First-principles data

Ag6AsPS8 [Pm] (uniaxial strain ∥ [100]: -1.6%) was studied in HSE06, where its a-axis length equals 6.521 Å, its cell length b equals 7.866 Å, its unit-cell parameter c equals 6.984 Å, its mass per unit volume equals 4.679 g/cc, its mean nearest-neighbor separation equals 2.277 Å and its shortest S–X distance (X in the first shell) equals 2.047 Å.
BInNP [R3m] (at 10 GPa) was studied in r2SCAN, where its a-axis length equals 3.296 Å, its unit-cell parameter c equals 16.64 Å, its mass per unit volume equals 5.426 g/cc, its mean nearest-neighbor separation equals 1.787 Å, its shortest B–X distance (X in the first shell) equals 1.512 Å and its distance from B to its farthest first-shell neighbor equals 1.512 Å.
Within PET-OMat-S (machine-learned potential), Al3Au5 [P4/mmm] is found to have a c44 of 22.24 GPa and a ν (Hill average) of 0.443.
Within PET-OMat-S (machine-learned potential), As3Ga5N2 [R3m] (at 3 GPa) is found to have a V/N of 18.0 A^3/atom.
ordered Ga0.5Al0.5N [P3m1] (at 9 GPa) was studied in PBEsol, where its a-axis length equals 3.103 Å, its unit-cell parameter c equals 5.022 Å, its mass per unit volume equals 4.945 g/cc, its mean nearest-neighbor separation equals 1.882 Å, its shortest Al–X distance (X in the first shell) equals 1.872 Å and its distance from Al to its farthest first-shell neighbor equals 1.879 Å.
Within HSE12s, Hf2SnN [P63/mmc] (on the lattice of Hf2GeN) is found to have an electronic density of states near the Fermi level (within about 0.2 eV) of 0.297 states/eV per atom.
KN3 [R-3m] was studied in r2SCAN, where its mean electronic dielectric constant ε_∞ equals 2.141, its long-wavelength index of refraction (isotropic average) equals 1.463 and its optical birefringence (extraordinary minus ordinary) equals 0.358. As measured, KN3 (I4/mcm) has an electronic permittivity of 2.3 and a size of the birefringence of 0.14 (at 589 nm, approximate value).
Within PET-MAD-S 1.6 (machine-learned potential), ordered Hf0.25Zr0.25Ti0.5Ge0.5Si1.5 [C2] is found to have a polycrystalline shear wave velocity of 3.765 km s⁻¹ and a Debye temperature from elastic constants of 495.6 K.
Within r2SCAN+D3(BJ), ordered TlOCl0.5I0.5 [Pmm2] ((001) biaxial strain, ε = +2.4%) is found to have a minimum optical phonon frequency ω_min at the Γ point (imaginary modes negative) of 27.74 cm-1.
Hf3ZrB2S2 [P3m1] was studied in HSE06, where its calculated electronic band gap equals 0.00 eV.
Ba2O5RbTa [Immm] was studied in PBEsol, where its G_VRH equals 35.97 GPa, its modulus of elasticity (Hill average) equals 95.28 GPa, its ν (Hill average) equals 0.325, its polycrystalline longitudinal sound velocity equals 4.593 km s⁻¹ and its polycrystalline shear wave velocity equals 2.341 km s⁻¹.
Within mBEEF, AlHf4Pd [I422] is found to have a V/N of 19.2 A^3/atom.
Within MACE-MPA-0 (machine-learned potential), CrSb8W3 [P422] (remark: not the ground state) is found to have a G_VRH of 50.57 GPa, a modulus of elasticity (Hill average) of 133.1 GPa, a highest Γ-point phonon frequency of the simulation cell of 163.8 cm-1, an energy relative to the composition-weighted average of CrSb2 and WSb2 in their I4/mcm forms of -10.44 meV per atom, a ν (Hill average) of 0.316 and a polycrystalline longitudinal sound velocity of 4.263 km s⁻¹.
Within PBEsol, Ag2CdSiTe4 [I-42m] (remark: doubtful: the gap is so narrow that the bands may be inverted) is found to have a directionally averaged hole effective mass (harmonic mean) of 0.093 m0.
Cd2MgO3SZn [Pm] was studied in MACE-MPA-0 (machine-learned potential), where its V/N equals 16.3 A^3/atom.
Within PBEsol, CdCu2Mg2 [I4/mmm] is found to have a V/N of 17.9 A^3/atom.